Computed values

Q: What does hybrid DFT (HSE06) give for polar orthorhombic (Pca21) Hf0.5Zr0.5O2 with Be on 6.25% of the cation sites and compensating vacancies on 3.12% of the O sites (zero external stress, one Hf15Zr15Be2O62 SQS supercell, one domain, index 1 for the long axis and 3 for the polar axis, pointing along P relative to fluorite) (remark: not checked against measurements)?
A: The stiffness tensor element c44 is 76 GPa, the stiffness tensor element c55 is 62 GPa and the stiffness tensor element c66 is 91 GPa.

Q: What does r2SCAN+rVV10 give for polar orthorhombic (Pca21) Hf0.5Zr0.5O2 with La on 6.25% of the cation sites and compensating vacancies on 1.56% of the O sites (Hf15Zr15La2O63 SQS (one configuration), (111) film, in-plane strain -2% biaxial, single domain, long axis labelled 1, polarization axis labelled 3 with its sense taken from the fluorite parent) (remark: not checked against measurements)?
A: The stiffness tensor element c44 is 88 GPa, the stiffness tensor element c55 is 72 GPa and the stiffness tensor element c66 is 109 GPa.

Q: What does r2SCAN+rVV10 give for Hf0.5Zr0.5O2 (Pca2₁) doped with Ce at 6.25% of the cation sublattice (Hf15Zr15Ce2O64 SQS (one configuration), (001) film, in-plane strain +3% biaxial, single domain, long axis labelled 1, polarization axis labelled 3 with its sense taken from the fluorite parent) (remark: not checked against measurements)?
A: The stiffness tensor element c44 is 80 GPa, the stiffness tensor element c55 is 48 GPa and the stiffness tensor element c66 is 85 GPa.

Q: What does DFT (PBEsol) give for polar orthorhombic (Pca21) ZrO2 with Al on 6.25% of the cation sites and compensating vacancies on 1.56% of the O sites (Zr30Al2O63 SQS (one configuration), (111) film, in-plane strain -1% biaxial, single domain, long axis labelled 1, polarization axis labelled 3 with its sense taken from the fluorite parent) (remark: not checked against measurements)?
A: The stiffness tensor element c44 is 64 GPa, the stiffness tensor element c55 is 20 GPa and the stiffness tensor element c66 is 78 GPa.

Q: What does DFT (PBEsol) give for polar orthorhombic (Pca21) HfO2 with Y on 6.25% of the cation sites and compensating vacancies on 1.56% of the O sites (Hf30Y2O63 SQS (one configuration), (001) film, in-plane strain -1% biaxial, single domain, long axis labelled 1, polarization axis labelled 3 with its sense taken from the fluorite parent) (remark: not checked against measurements)?
A: The stiffness tensor element c44 is 87 GPa, the stiffness tensor element c55 is 86 GPa and the stiffness tensor element c66 is 126 GPa.

Q: What does DFT (PBEsol) give for polar orthorhombic (Pca21) Hf0.5Zr0.5O2 with Lu on 18.8% of the cation sites and compensating vacancies on 4.69% of the O sites (zero external stress, one Hf13Zr13Lu6O61 SQS supercell, one domain, index 1 for the long axis and 3 for the polar axis, pointing along P relative to fluorite) (remark: not checked against measurements; the polar phase is strongly distorted)?
A: The stiffness tensor element c44 is 66 GPa, the stiffness tensor element c55 is 60 GPa and the stiffness tensor element c66 is 83 GPa.

Q: What does DFT-LDA give for polar orthorhombic (Pca21) ZrO2 with Ba on 6.25% of the cation sites and compensating vacancies on 3.12% of the O sites (Zr30Ba2O62 SQS (one configuration), (111) film, in-plane strain 0% biaxial, single domain, long axis labelled 1, polarization axis labelled 3 with its sense taken from the fluorite parent) (remark: not checked against measurements)?
A: The stiffness tensor element c44 is 82 GPa, the stiffness tensor element c55 is 80 GPa and the stiffness tensor element c66 is 102 GPa.

Task: estimate the DFT-LDA result for Pca21-phase ZrO2 containing Ce on 12.5% of the cation sites, the dopants grouped on adjacent sites (no applied stress, Zr28Ce4O64 model cell, single-domain crystal, axis convention: 1 the longest axis, 3 parallel to P on the fluorite-referenced branch) (remark: not checked against measurements).
Answer: stiffness tensor element c44 80 GPa, stiffness tensor element c55 81 GPa and stiffness tensor element c66 114 GPa

Q: What does DFT (r2SCAN) give for Hf0.5Zr0.5O2 (Pca2₁) doped with C at 6.25% of the cation sublattice (zero external stress, one Hf15Zr15C2O64 SQS supercell, one domain, index 1 for the long axis and 3 for the polar axis, pointing along P relative to fluorite) (remark: not checked against measurements)?
A: The stiffness tensor element c44 is 77 GPa, the stiffness tensor element c55 is 73 GPa and the stiffness tensor element c66 is 105 GPa.

Task: estimate the DFT (r2SCAN) result for Y,Ti-codoped polar orthorhombic (Pca2_1) Hf0.5Zr0.5O2 with Y on 6.25% and Ti on 3.12% of the cation sites and compensating vacancies on 1.56% of the O sites (zero external stress, one Zr15Hf14Y2TiO63 SQS supercell, one domain, index 1 for the long axis and 3 for the polar axis, pointing along P relative to fluorite) (remark: not checked against measurements).
Answer: stiffness tensor element c44 81 GPa, stiffness tensor element c55 72 GPa and stiffness tensor element c66 113 GPa

Task: estimate the DFT-LDA result for polar orthorhombic (Pca21) ZrO2 with Y on 6.25% of the cation sites and compensating vacancies on 1.56% of the O sites (Zr30Y2O63 SQS (one configuration), (001) film, in-plane strain +3% biaxial, single domain, long axis labelled 1, polarization axis labelled 3 with its sense taken from the fluorite parent) (remark: not checked against measurements).
Answer: stiffness tensor element c44 75 GPa, stiffness tensor element c55 58 GPa and stiffness tensor element c66 86 GPa

Task: estimate the r2SCAN+rVV10 result for ZrO2 (Pca2₁) doped with Sn at 18.8% of the cation sublattice (zero external stress, one Zr26Sn6O64 SQS supercell, one domain, index 1 for the long axis and 3 for the polar axis, pointing along P relative to fluorite) (remark: not checked against measurements).
Answer: stiffness tensor element c44 83 GPa, stiffness tensor element c55 62 GPa and stiffness tensor element c66 111 GPa